TiNi3Si2 [C2/m]; HSE06 hybrid DFT; average DOS within approximately ±0.4 eV of the Fermi level: 0.405 states/eV per atom
PbGe3 [P-4m2], (110) in-plane biaxial strain of +1%; r2SCAN meta-GGA; average DOS within approximately ±0.2 eV of the Fermi level: 0.086 states/eV per atom; strain energy: 1.354 meV atom⁻¹; direction-averaged in-plane stress σip (positive for tension): 0.860 GPa
α-tungsten hexachloride, under +6.75% shear between [1-100] and [11-20]; rev-vdW-DF2; strain energy: 2.682 meV atom⁻¹; shear component of the stress tensor: 0.498 GPa
AlGeTe3 [P-31m]; r2SCAN+rVV10; mean atomic volume: 30 Å³ per atom